Computed values

HfZrO4 [Pc], Si on Hf's site, polar orthorhombic phase, Hf and Zr in alternate (001) planes, charge -1, C1 symmetry by RPBE at r2SCAN's lattice → mean Si–O distance (defect Si to 3 O neighbours) 1.716 Å
HfO2 [Pca21], Si on Hf's site next to Zr on Hf's site, charge -1, C1 symmetry by RPBE at r2SCAN's lattice → mean Si–O distance (defect Si to 3 O neighbours) 1.723 Å